Computed values

PBEsol predicts that GeSnSe2 (space group P4/mmm, no. 123) has a minimum optical phonon frequency ω_min at the Γ point (imaginary modes negative) of -96.63 1/cm.
Stillinger-Weber (force field) predicts that CdHg2Zn2Se5 (space group R3m) (+1.2% biaxial strain in the (0001) plane) has a minimum optical phonon frequency ω_min at the Γ point (imaginary modes negative) of 29.60 1/cm.
PBEsol predicts that CaAl2Cu4 intermetallic (space group I4/mmm, no. 139) has a minimum optical phonon frequency ω_min at the Γ point (imaginary modes negative) of 99.37 1/cm, a phonon contribution to the basal-plane electrical resistivity at 300 K of 8.641 micro-ohm cm, a c-axis resistivity due to electron-phonon scattering at 300 K of 12.74 micro-ohm cm, an electron-phonon coupling constant λ of 0.271 and a mean free path l_e of conduction electrons at 300 K of 13.32 nm.
PBEsol gives Ba2IrO4 (barium iridium oxide) (space group I4/mmm, no. 139) a minimum optical phonon frequency ω_min at the Γ point (imaginary modes negative) of 94.85 1/cm.
r²SCAN gives Li2InGaSe4 (lithium indium gallium selenide) (space group I-4, no. 82) a minimum optical phonon frequency ω_min at the Γ point (imaginary modes negative) of 69.71 1/cm.
r²SCAN+D3(BJ) gives HgGaI4 (mercury gallium iodide) (space group P-1, no. 2) a minimum optical phonon frequency ω_min at the Γ point (imaginary modes negative) of 14.33 1/cm.
PBEsol gives Cu2GaAlSe4 (copper gallium aluminum selenide) (space group I-4, no. 82) (strained +1.8% in shear between [110] and [001]) a minimum optical phonon frequency ω_min at the Γ point (imaginary modes negative) of 62.34 1/cm.
HSE06 predicts that CdPbF6 (space group R-3) (+3% biaxial strain in the (0001) plane, other dimensions held) (remark: doubtful: it relaxed to a cell whose proportions differ from the given one's by over 8%) has a minimum optical phonon frequency ω_min at the Γ point (imaginary modes negative) of 47.01 1/cm.
r²SCAN gives InBiTa2O8 (indium bismuth tantalum oxide) (space group P-1, no. 2) (biaxial ε_∥ = -1.6%, (001) plane) a minimum optical phonon frequency ω_min at the Γ point (imaginary modes negative) of 55.76 1/cm.
r²SCAN predicts that Cu3S2 (copper sulfide) (space group R32, no. 155) has a minimum optical phonon frequency ω_min at the Γ point (imaginary modes negative) of 113.7 1/cm.
rVV10 gives BiSbSe3 (space group R3m) (at 3 GPa) a minimum optical phonon frequency ω_min at the Γ point (imaginary modes negative) of 50.29 1/cm.
PET-OMat-S (machine-learned potential) gives Sn2Ge2S3Se (space group Cm, no. 8) (biaxial ε_∥ = +2%, (001) plane) a minimum optical phonon frequency ω_min at the Γ point (imaginary modes negative) of 50.43 1/cm.
r²SCAN predicts that In2SnBi2 (space group C2/m) (+1% biaxial strain in the (100) plane, other dimensions held) has a minimum optical phonon frequency ω_min at the Γ point (imaginary modes negative) of 10.34 1/cm.
r²SCAN gives Sc4Ti2MgZnN2 (space group I4/mmm, no. 139) a minimum optical phonon frequency ω_min at the Γ point (imaginary modes negative) of 61.41 1/cm.
rVV10 gives TiPtS2Se2 (space group P-3m1, no. 164) (at p = 1.5 GPa) a minimum optical phonon frequency ω_min at the Γ point (imaginary modes negative) of 39.32 1/cm.
rVV10 gives Bi3AsTe6 (space group R3m, no. 160) a minimum optical phonon frequency ω_min at the Γ point (imaginary modes negative) of 15.42 1/cm.
PBEsol predicts that MgAg2SnS4 (space group P-42m) (-3% biaxial strain in the (001) plane) has a minimum optical phonon frequency ω_min at the Γ point (imaginary modes negative) of 14.39 1/cm.
HSE06 predicts that PbSn2S2Se (space group Cmc21, no. 36) has a minimum optical phonon frequency ω_min at the Γ point (imaginary modes negative) of 36.01 1/cm.
rVV10 predicts that α-krypton(II) fluoride (space group I4/mmm, no. 139) has a minimum optical phonon frequency ω_min at the Γ point (imaginary modes negative) of 136.5 1/cm.
r²SCAN predicts that GaAlS3 (gallium aluminum sulfide) (space group Cc, no. 9) (+1% [001] uniaxial strain) has a minimum optical phonon frequency ω_min at the Γ point (imaginary modes negative) of 83.33 1/cm, an average ε_∞ of 4.941 and a static refractive index n(0) averaged over directions of 2.223.
PBEsol gives HfNb2C (space group Cmmm) a minimum optical phonon frequency ω_min at the Γ point (imaginary modes negative) of 119.8 1/cm.
PBEsol predicts that La2GaNiO6 (lanthanum gallium nickel oxide) (space group R-3, no. 148) has a minimum optical phonon frequency ω_min at the Γ point (imaginary modes negative) of 35.27 1/cm.
PBEsol gives InGaBi2O8 (space group P-1) a minimum optical phonon frequency ω_min at the Γ point (imaginary modes negative) of 65.65 1/cm.
MACE-MPA-0 (machine-learned potential) predicts that Cu2Zn4GeSi (space group P-6m2, no. 187) has a minimum optical phonon frequency ω_min at the Γ point (imaginary modes negative) of 32.42 1/cm.